Calculated properties

## isolated Mn⁰–Ni⁰ atom pair, lowest electronic state found, unrestricted calculation
scalar-relativistic r²SCAN results
difference between the numbers of majority- and minority-spin electrons at 2 Å: 5

## SiC [P63mc], interstitial C at the C core of the basal 90° Shockley partial, 4H polytype, Burgers vector 1/3⟨1-100⟩, line along ⟨11-20⟩, glide plane (0001), core structure: glide set, with the double-period reconstruction, one defect per 12.3 Å of line
r2SCAN results
remark: this method missed its lab check in Si
binding energy to the dislocation in charge state 0 (positive = attractive): 5.42 eV
binding energy to the dislocation in charge state -1 (positive = attractive): 5.94 eV